First-principles data

Ge2O8TaY in I-4m2, no. 119 by PET-OMat-S (machine-learned potential) (remark: without LO-TO splitting) => maximum zone-center phonon frequency (no LO-TO splitting) 854 cm⁻¹
NbW3 in Fm-3m by GGA-PBEsol (remark: without LO-TO splitting) => maximum zone-center phonon frequency (no LO-TO splitting) 247 cm⁻¹
ReV7 in I4/mmm, no. 139 by r²SCAN (remark: without LO-TO splitting) => maximum zone-center phonon frequency (no LO-TO splitting) 296 cm⁻¹
As5GaSb4 in Cm, no. 8 by PET-MAD-S 1.6 (machine-learned potential) (remark: without LO-TO splitting) => maximum zone-center phonon frequency (no LO-TO splitting) 272 cm⁻¹
AlMgPt2Sc in I-4m2, no. 119 by optPBE-vdW (remark: without LO-TO splitting) => maximum zone-center phonon frequency (no LO-TO splitting) 394 cm⁻¹
Mg2ScSn in P4/mmm, at 4 GPa by BEEF-vdW (remark: without LO-TO splitting) => maximum zone-center phonon frequency (no LO-TO splitting) 291 cm⁻¹
stannite Cu2GeSe4Zn, ε_[100] = -3.6%, uniaxial by LDA (remark: without LO-TO splitting) => maximum zone-center phonon frequency (no LO-TO splitting) 269 cm⁻¹
Al4CuIr3 in P4/mmm, no. 123, in the Co3CuAl4 lattice by r²SCAN (remark: without LO-TO splitting) => maximum zone-center phonon frequency (no LO-TO splitting) 524 cm⁻¹
RuSi2Zr in R-3m, no. 166 by PET-OMat-S (machine-learned potential) (remark: without LO-TO splitting) => maximum zone-center phonon frequency (no LO-TO splitting) 362 cm⁻¹
LaPdSi2Zn in I-4m2, no. 119 by GGA-PBEsol (remark: without LO-TO splitting) => maximum zone-center phonon frequency (no LO-TO splitting) 399 cm⁻¹
N4NbTiZr2 in I4/mmm, no. 139 by GGA-PBEsol (remark: without LO-TO splitting) => maximum zone-center phonon frequency (no LO-TO splitting) 614 cm⁻¹
Nb5Cr in Cmmm, at 20 GPa by r²SCAN (remark: without LO-TO splitting) => maximum zone-center phonon frequency (no LO-TO splitting) 279 cm⁻¹
CuMnZn6 in P4/mmm, no. 123 by r²SCAN (remark: without LO-TO splitting) => maximum zone-center phonon frequency (no LO-TO splitting) 224 cm⁻¹
Pb5Rh4Sn3 in P-43m, no. 215, ε_[110] = +1.2%, uniaxial by r²SCAN (remark: without LO-TO splitting) => maximum zone-center phonon frequency (no LO-TO splitting) 154 cm⁻¹
D022 MoNi3 in I4/mmm by r²SCAN (remark: without LO-TO splitting) => maximum zone-center phonon frequency (no LO-TO splitting) 262 cm⁻¹
PPd2 in Fm-3m, no. 225, in the Cu2P lattice by LDA (remark: without LO-TO splitting) => maximum zone-center phonon frequency (no LO-TO splitting) 381 cm⁻¹